DFT results

monoclinic ZrO2 in P21/c, interstitial H, with the pure elements as reservoirs | HSE06 hybrid DFT (remark: a lower state may be missing; not checked against measurements) | formation energy for E$_F$ in the middle of the band gap: -0.14 eV
cubic ordered Mg$_{0.125}$Zn$_{0.875}$Se in F$\bar{4}$3m, Bi at the Zn position ($\mathrm{Bi_{Zn}}$), an ordered alloy, on the 4b site with 4 Se neighbours at a mean 2.47 Å, with the pure elements as reservoirs | rev-vdW-DF2 with HSE06 band edges (remark: not checked against measurements) | formation energy for E$_F$ in the middle of the band gap: 1.94 eV | lowest-formation-energy charge state at midgap: 1 e
galena (PbS) in Fm$\bar{3}$m, Pd at an interstitial site ($\mathrm{Pd_{i}}$), with the pure elements as reservoirs | HSE06 hybrid DFT (remark: a lower state may be missing; a hybrid suits this metal reservoir poorly; not checked against measurements) | formation energy for E$_F$ in the middle of the band gap: 0.69 eV | lowest-formation-energy charge state at midgap: 0.00 e | ΔE$_f$(q = 0) with the Fermi energy at the VBM: 0.69 eV
monoclinic BiSbTe$_3$ in P2/m, Mo at the Bi position ($\mathrm{Mo_{Bi}}$), an ordered alloy, with the pure elements as reservoirs | rev-vdW-DF2 with HSE06 band edges (remark: an unsure finite-size correction; not checked against measurements) | formation energy for E$_F$ in the middle of the band gap: 1.38 eV | lowest-formation-energy charge state at midgap: 0.00 e
cubic ordered In$_{0.25}$Al$_{0.75}$P in P$\bar{4}$3m, Bi at the In position ($\mathrm{Bi_{In}}$), an ordered alloy, with the pure elements as reservoirs | HSE06 hybrid DFT (remark: not checked against measurements) | formation energy for E$_F$ in the middle of the band gap: 2.38 eV | lowest-formation-energy charge state at midgap: 1 e | ΔE$_f$(q = +2) with the Fermi energy at the VBM: 0.46 eV | ΔE$_f$(q = +1) with the Fermi energy at the VBM: 1.18 eV | ΔE$_f$(q = 0) with the Fermi energy at the VBM: 2.43 eV
luzonite Ga3AlAs4 in P-43m, Mo on Al's site, an ordered alloy, with the pure elements as reservoirs | rev-vdW-DF2 with HSE06 band edges (remark: not checked against measurements) | formation energy for E$_F$ in the middle of the band gap: 3.25 eV | lowest-formation-energy charge state at midgap: 0.00 e
tetragonal ordered In$_{0.5}$Al$_{0.5}$P in P$\bar{4}$m2, Ag at the In position ($\mathrm{Ag_{In}}$), with the pure elements as reservoirs | r²SCAN with HSE06 band edges + a polaron self-interaction correction (remark: not checked against measurements) | formation energy for E$_F$ in the middle of the band gap: 2.19 eV | lowest-formation-energy charge state at midgap: -1 e
tetragonal ordered Ga$_{0.5}$Al$_{0.5}$Sb in P$\bar{4}$m2, Gd at the Ga position ($\mathrm{Gd_{Ga}}$), an ordered alloy, with the pure elements as reservoirs | r²SCAN+rVV10 with HSE06 band edges (remark: the guest's 4f shell is frozen; not checked against measurements) | formation energy for E$_F$ in the middle of the band gap: -0.15 eV | lowest-formation-energy charge state at midgap: 0.00 e
tetragonal ordered AlSb$_{0.5}$As$_{0.5}$ in P$\bar{4}$m2, N at the As position ($\mathrm{N_{As}}$), an ordered alloy, with the pure elements as reservoirs | rev-vdW-DF2 with HSE06 band edges (remark: not checked against measurements) | formation energy for E$_F$ in the middle of the band gap: 0.11 eV | lowest-formation-energy charge state at midgap: 0.00 e
cubic La$_2$O$_3$ in Ia$\bar{3}$, Al at the La position ($\mathrm{Al_{La}}$), on the 24d site with 6 O neighbours at a mean 2.45 Å, with the pure elements as reservoirs | HSE06 hybrid DFT (remark: a hybrid suits this metal reservoir poorly; not checked against measurements) | formation energy for E$_F$ in the middle of the band gap: 3.13 eV | lowest-formation-energy charge state at midgap: 0.00 e | ΔE$_f$(q = +2) with the Fermi energy at the VBM: 0.55 eV | ΔE$_f$(q = 0) with the Fermi energy at the VBM: 3.13 eV | ΔE$_f$(q = -1) with the Fermi energy at the VBM: 7.65 eV | ΔE$_f$(q = -2) with the Fermi energy at the VBM: 12.42 eV
stibnite Sb2S3 in Pnma, Bi on S's site, on the 4c site with 3 Sb neighbours at a mean 2.75 Å, with the pure elements as reservoirs | r²SCAN+rVV10 with HSE06 band edges (remark: a lower state may be missing; not checked against measurements) | formation energy for E$_F$ in the middle of the band gap: 1.50 eV | lowest-formation-energy charge state at midgap: 1 e
YAG (Y$_3$Al$_5$O$_{12}$), Nb at the Y position ($\mathrm{Nb_{Y}}$), with the pure elements as reservoirs | rev-vdW-DF2 with HSE06 band edges (remark: not checked against measurements) | formation energy for E$_F$ in the middle of the band gap: 3.70 eV | lowest-formation-energy charge state at midgap: 1 e
Si2CN4 in Aea2, Rh on Si's site, with the pure elements as reservoirs | rev-vdW-DF2 with HSE06 band edges (remark: not checked against measurements) | formation energy for E$_F$ in the middle of the band gap: 6.17 eV | lowest-formation-energy charge state at midgap: -1 e
Ge4SeS3 in P-1, Sb on Ge's site, an ordered alloy, on the 2i site with 3 S neighbours at a mean 2.44 Å, with the pure elements as reservoirs | r²SCAN+rVV10 with HSE06 band edges (remark: not checked against measurements) | formation energy for E$_F$ in the middle of the band gap: 0.59 eV | lowest-formation-energy charge state at midgap: 1 e
In3AlAs4 in P-43m, Nb on Al's site, an ordered alloy, with the pure elements as reservoirs | rev-vdW-DF2 with HSE06 band edges (remark: not checked against measurements) | formation energy for E$_F$ in the middle of the band gap: 2.01 eV | lowest-formation-energy charge state at midgap: 1 e
paraguanajuatite (dibismuth triselenide), Bi-site Ce, chemical potentials referenced to the elemental phases | HSE06 hybrid DFT (remark: a hybrid suits this metal reservoir poorly; not checked against measurements) | formation energy for E$_F$ in the middle of the band gap: -5.00 eV | lowest-formation-energy charge state at midgap: 0.00 e | ΔE$_f$(q = 0) with the Fermi energy at the VBM: -5.00 eV